HSE06 hybrid DFT gives Sb on N's site in wurtzite AlN (P63mc) (in its lowest form at each charge) (remark: not checked against measurements) a defect level E(+2/+1) − Ev, hydrostatic strain with ΔV/V₀ = -1.5% of 1.402 eV, a defect level E(+2/+1) − Ev, hydrostatic strain with ΔV/V₀ = +1.5% of 1.354 eV, a (+2/+1) charge transition level above the VBM at +2% biaxial strain in the (001) plane of 1.076 eV, a thermodynamic transition level (+2/+1) relative to the valence band maximum, uniaxial stress along [100] giving -1% strain, energetically preferred orientation of 1.489 eV and a thermodynamic transition level (+2/+1) relative to the valence band maximum, uniaxial stress along [100] giving +1% strain, energetically preferred orientation of 1.359 eV.